First-principles data

amorphous mixed oxide of indium, gallium and zinc in the atomic proportions 3:1:1, Zn atom (bonded to 4 O; 3.26 Å from the defect) at an O vacancy (charge 0; the missing O was bonded to 3 In; nearest metals In at 1.7 Å, In at 2.0 Å, In at 2.6 Å, Zn at 3.3 Å and In at 3.6 Å) by r2SCAN (remark: not checked against measurements; a learned potential made the glass; with the core hole its sign may differ) => initial-state Zn 1s binding-energy shift (relative to its element's mean in the defect-free film) -0.21 eV, initial-state Zn 1s binding-energy shift (relative to the same atom without the defect) -0.04 eV
amorphous Ga-Zn-O with Ga:Zn = 1:5, Zn atom (neighbours O at 1.89, 1.95 and 2.01 Å; H at 1.64 Å; nearest metal Zn at 3.06 Å; 1.64 Å from the defect) at interstitial H (charge -1; as H on metal; nearest metals Zn at 1.6 Å, Zn at 1.8 Å, Zn at 1.9 Å, Zn at 3.3 Å and Zn at 3.4 Å) by r2SCAN (remark: not checked against measurements; a learned potential made the glass; usually not the lowest form at this charge; without the cell's charged background, about 0.2 eV higher per unit of positive charge; with the core hole its sign may differ) => initial-state Zn 1s binding-energy shift (relative to its element's mean in the defect-free film) 0.21 eV, initial-state Zn 1s binding-energy shift (relative to the same atom without the defect) 0.04 eV